Calculated properties

## ScNi [Pm-3m]
r2SCAN results
interband ε_2 at 0.5 eV: 4.5
interband ε_2 at 0.75 eV: 15
interband ε_2 at 1 eV: 14
interband ε_2 at 1.25 eV: 7.9
interband ε_2 at 1.5 eV: 6.8
interband ε_2 at 2 eV: 6.0

## Rh2ScGe2 [I4/mmm]
r2SCAN results
interband ε_2 at 3 eV: 12
interband ε_2 at 5 eV: 8.2

## Sr2Ag4SnSb3 [P-4m2]
r²SCAN+rVV10 results
interband ε_2 at 0.5 eV: 62
interband ε_2 at 0.75 eV: 27
interband ε_2 at 1 eV: 19
interband ε_2 at 1.25 eV: 10
interband ε_2 at 1.5 eV: 7.9
interband ε_2 at 2 eV: 11

## AlAuPt2 [P4/mmm]
r2SCAN results
interband ε_2 at 3 eV: 14
interband ε_2 at 5 eV: 7.4

## double perovskite ReCaBa2O6 [Fm-3m]
r2SCAN results
interband ε_2 at 3 eV: 0.32
interband ε_2 at 5 eV: 3.1

## La2Pd3Al2 [Cmcm]
r2SCAN results
interband ε_2 at 0.5 eV: 70
interband ε_2 at 0.75 eV: 39
interband ε_2 at 1 eV: 31
interband ε_2 at 1.25 eV: 26
interband ε_2 at 1.5 eV: 21
interband ε_2 at 2 eV: 15

## IrFe5 [P4/mmm]
r2SCAN results
interband ε_2 at 0.5 eV: 53
interband ε_2 at 0.75 eV: 45
interband ε_2 at 1 eV: 35
interband ε_2 at 1.25 eV: 24
interband ε_2 at 1.5 eV: 21
interband ε_2 at 2 eV: 20

## ScMoMn4 [F-43m]
r2SCAN results
interband ε_2 at 3 eV: 18
interband ε_2 at 5 eV: 9.2

## Bi4PdRhBa2 [Amm2]
r²SCAN+rVV10 results
interband ε_2 at 0.5 eV: 54
interband ε_2 at 0.75 eV: 41
interband ε_2 at 1 eV: 31
interband ε_2 at 1.25 eV: 22
interband ε_2 at 1.5 eV: 18
interband ε_2 at 2 eV: 13

## Al5NiY [P4/mmm]
r2SCAN results
interband ε_2 at 0.5 eV: 14
interband ε_2 at 0.75 eV: 15
interband ε_2 at 1 eV: 20
interband ε_2 at 1.25 eV: 23
interband ε_2 at 1.5 eV: 20
interband ε_2 at 2 eV: 24

## PtGe4 [P4/nbm]
r2SCAN results
interband ε_2 at 0.5 eV: 105
interband ε_2 at 0.75 eV: 75
interband ε_2 at 1 eV: 46
interband ε_2 at 1.25 eV: 46
interband ε_2 at 1.5 eV: 42
interband ε_2 at 2 eV: 35

## InPd4Sc2Y [R-3m]
r2SCAN results
interband ε_2 at 3 eV: 6.6
interband ε_2 at 5 eV: 13